DFT results

optB88-vdW run on GeRu5Sc6 in Immm, #71 (remark: doubtful: it includes the strain energy of another functional's geometry) finished: formation energy = -0.70 eV atom⁻¹
SevenNet-l3i5 (machine-learned potential) run on Pd5Sn in R32, #155 finished: formation energy = -0.35 eV atom⁻¹
DFT (LDA) run on Fe4Ni3 in R3m, #160 (remark: doubtful: it includes the strain energy of another functional's geometry) finished: formation energy = 0.11 eV atom⁻¹
DFT (PBEsol) run on Pb2SnMgTeS3 in P-1 finished: formation energy = -0.61 eV atom⁻¹
MACE-MPA-0+D3(BJ) (machine-learned potential) run on Ag2Cs2MgS4Zn in C222, #21 finished: formation energy = -0.96 eV atom⁻¹
BEEF-vdW run on CaIn2LaRh4 in P-6m2, #187 (remark: doubtful: it includes the strain energy of another functional's geometry) finished: formation energy = -0.48 eV atom⁻¹
DFT (PBEsol) run on EuGa in C2/m, #12 finished: formation energy = -0.54 eV atom⁻¹
DFT (PBEsol) run on Ag2Br6CsRb in I-4m2, #119 finished: formation energy = -1.06 eV atom⁻¹
TM run on La6PSb5 in C2/m, #12 (remark: doubtful: it includes the strain energy of another functional's geometry) finished: formation energy = -1.33 eV atom⁻¹
DFT (PBEsol) run on FeRu2Co5Ni2 in Cm finished: formation energy = 0.10 eV atom⁻¹
DFT (PBEsol) run on CoSn in P63/mmc, #194 finished: formation energy = -0.05 eV atom⁻¹; vs observed: CoSn (P6/mmm): formation enthalpy = -7 kcal/mol (298 K)
rSCAN run on BaAl2S4 in Cccm (remark: doubtful: it includes the strain energy of another functional's geometry) finished: formation energy = -1.75 eV atom⁻¹
SCAN+rVV10 run on HfNAt in Pmmn, sheet, 1 layer (remark: doubtful: it includes the strain energy of another functional's geometry) finished: formation energy = -1.63 eV atom⁻¹
DFT (r2SCAN) run on AlGa3O16Sb4 in C2, #5 finished: formation energy = -1.96 eV atom⁻¹
DFT (PBEsol) run on Al3GaInP5 in R3m, #160 finished: formation energy = -0.45 eV atom⁻¹
DFT (PBEsol) run on Mg2CdZn2Te5 in I-4m2 finished: formation energy = -0.55 eV atom⁻¹